Computed values

| formula | space group | theory | remark | result |
|---|---|---|---|---|
| ThAsS | P4/nmm, #129 | DFT-r2SCAN | - | computed bandgap energy 0.00 eV |
| Mn3Pd2 | P2/m, #10 | r²SCAN+rVV10 | - | magnetic moment 0.00 μ_B/atom |
| Ti9O17 | Cm | DFT-r2SCAN | the magnetic order is undecided | magnetic moment 0.00 μ_B/atom |
| ZnAlPSe | R3m, #160 | HSE06+D3 | - | ΔEf -0.74 eV atom⁻¹ |